{"compound": "TlBe2Pt2", "space_group": "No. 139", "system": "(112) surface", "method": "DFT-r2SCAN", "WF [eV]": 3.93}
{"compound": "WTaKO6", "space_group": "No. 143", "method": "r²SCANh, of the electrons alone, at long wavelengths", "linear birefringence": 0.400, "index of refraction": 1.829}
{"compound": "Mg6B2N", "space_group": "No. 164", "system": "spin-orbit: if heavy", "method": "anisotropic Eliashberg theory in r²SCAN", "anisotropic Eliashberg Tc (r2SCAN, with any spin-orbit correction) [K]": 13.5}
{"compound": "Co2BeN2", "space_group": "No. 6", "system": "no spin", "method": "DFT-r2SCAN", "cell volume per atom [Å^3/atom]": 8.5}